Computed values

Cl8 K1 Sn2 V1 (#2) / r2SCAN+U+rVV10 / nearest-neighbour V–Cl distance 2.35 Å / nearest-neighbour Sn–Cl distance 2.61 Å / nearest-neighbour K–Cl distance 3.07 Å
Rb3ErTm2Te6 (C2/m) / r2SCAN+rVV10 / nearest-neighbour Tm–Te distance 3.06 Å / nearest-neighbour Er–Te distance 3.07 Å / nearest-neighbour Rb–Te distance 3.60 Å
In1 K3 O7 Si2 (#194) / r2SCAN meta-GGA / nearest-neighbour Si–O distance 1.62 Å / nearest-neighbour In–O distance 2.16 Å / nearest-neighbour K–O distance 2.75 Å
C1 Dy1 K2 O7 P1 (#11) / r2SCAN meta-GGA / nearest-neighbour C–O distance 1.25 Å / nearest-neighbour P–O distance 1.54 Å / nearest-neighbour Dy–O distance 2.25 Å / nearest-neighbour K–O distance 2.59 Å